At the r2SCAN meta-GGA level, monoclinic Ag2HfS3 (C2/m, #12) shows a pressure derivative of the band gap of -22.8 meV/GPa, a computed change in band gap per unit volumetric strain of 1.59 eV, a computed direct-gap volume deformation potential a_V of 1.65 eV and a bulk modulus under hydrostatic loading of 69.7 GPa.